{"compound": "K3BaSbTe", "space_group": "P-6m2", "method": "r²SCAN+rVV10", "degree of cancellation of the positive thermal expansivity contribution by negative-γ phonon modes at room temperature (r2SCAN meta-GGA) [%]": 0.0, "adiabatic compression heating coefficient at room temperature calculated with r²SCAN including dispersion [K/GPa]": 26.3}
{"compound": "KTeOF3", "space_group": "P42/n", "method": "r2SCAN meta-GGA", "degree of cancellation of the positive thermal expansivity contribution by negative-γ phonon modes at room temperature (r2SCAN meta-GGA) [%]": 1, "E·⟨α_L⟩² (⟨α_L⟩ from r2SCAN at room temperature) [J/(m³ K²)]": 32.6}
{"compound": "Na24BeTe7F12", "space_group": "Amm2", "method": "r2SCAN meta-GGA", "degree of cancellation of the positive thermal expansivity contribution by negative-γ phonon modes at room temperature (r2SCAN meta-GGA) [%]": 0.0, "E·⟨α_L⟩² (⟨α_L⟩ from r2SCAN at room temperature) [J/(m³ K²)]": 62.5}